Calculated properties

At the r2SCAN meta-GGA level, Sb at the Σ19 (116)[1-10] symmetric tilt grain boundary in bcc Mo (substituting on the most open Mo site, one solute atom per 0.61 nm²) (remark: this method missed its lab check) shows a segregation energy ΔE$_{seg}$ from a bulk Mo substitutional site (negative if bound) of -1.17 eV.